Calculated properties

Calculations on a Si atom (bonded to 1 H at 1.48 Å, 1 O at 1.76 Å and 2 Si at 2.33 to 2.34 Å; bonded to the added H; 0.9 Å into the Si from the interface) at interstitial H (charge +1; 0.1 Å into the amorphous SiO2 from the interface) in a stack of SiO2 on Si(110) with r2SCAN ΔSCF on HSE06 geometries (remark: atoms' shifts narrowly missed their lab check; one small model of the interface; atoms move off their sites; the frozen core made Si's shifts 12% too large in test molecules) yield a Si 2p binding energy shift with respect to the average in the interior of defect-free silicon of 1.77 eV.